lanthanum fluoride selenide (space group P6₃/mmc)
functional: r2SCAN with spin–orbit coupling
S_undoped(900 K) with DOS scattering: -971 μV K⁻¹

LaTe3 (space group Cmcm), holes
functional: r2SCAN with spin–orbit coupling
remark: The undoped crystal's own electrons and holes change the coefficient by 10 μV/K or more up to 10²¹ per cm³ at 300 K, up to 10²¹ at 600 K and up to 10²¹ at 900 K, and the second set's often at heavier doping and lower temperature too. Those values, of which some even have their sign reversed, hang on the overlap, and on giving electrons and holes the same relaxation time. r2SCAN can close a real gap. HSE06 gives these bands no gap
Seebeck coefficient S at T = 900 K and doping concentration 1e+18 cm⁻³: -6 μV K⁻¹
Seebeck coefficient S at T = 900 K and doping concentration 1e+19 cm⁻³: -6 μV K⁻¹
Seebeck coefficient S at T = 900 K and doping concentration 1e+20 cm⁻³: -6 μV K⁻¹
Seebeck coefficient S at T = 900 K and doping concentration 1e+21 cm⁻³: -8 μV K⁻¹

zirconium-aluminum-oxygen glass (18.2 at.% Zr, 18.2 at.% Al and 63.6 at.% O), Cr_Al, mean over sites
functional: HSE06 hybrid DFT
remark: this method failed its lab check; a learned potential made the glass
(2+/0) charge transition level above the VBM: 1.28 eV
(2+/0) charge transition level below the CBM: 3.99 eV

Pd5AuAl3 (space group P63/mcm)
functional: r2SCAN meta-GGA
Vzz at the Au nucleus: -14.8 ×10²¹ V/m²
asymmetry parameter of the electric field gradient at Au: 0.00
absolute value of eQV_zz/h at the gold nucleus: 196 MHz
frequency of the uppermost Au NQR line: 98.0 MHz

RbSeS2 (space group P1)
functional: r2SCAN+rVV10 shifted to the HSE06 gap
optical absorption coefficient for vertical transitions at a wavelength of 589 nm: 6.1 per μm

La₅Ga₂Al (space group I4/mcm)
functional: r2SCAN meta-GGA
Vzz at the Ga nucleus: 1.87 ×10²¹ V/m²
asymmetry parameter of the electric field gradient at Ga: 0.45
absolute value of eQV_zz/h at the gallium nucleus: 7.73 MHz
frequency of the uppermost Ga NQR line: 3.99 MHz
Vzz at the Al nucleus: 0.53 ×10²¹ V/m²
absolute value of eQV_zz/h at the aluminum nucleus: 1.87 MHz

Zr–Cu glass (58 at.% Zr and 42 at.% Cu)
functional: r2SCAN meta-GGA
remark: a learned potential made the glass; the density missed its lab check
Young's modulus: 59.164 GPa
mean coordination by solid-angle shells: 12.190
mean bond length by solid-angle shells: 2.96 Å

Ru₂CrSi (space group Fm-3m)
functional: r2SCAN with spin–orbit coupling
Cr orbital moment for magnetization along the c axis: -0.006 μB
Cr orbital moment for magnetization along the a axis: -0.006 μB